DFT results

DD-r2SCANH with spin-orbit coupling gives Cs₂LiGaP₂ (space group Ibam, No. 72) a DD-r²SCANH Eg(min. direct) − Eg(fundamental) of 0.03 eV.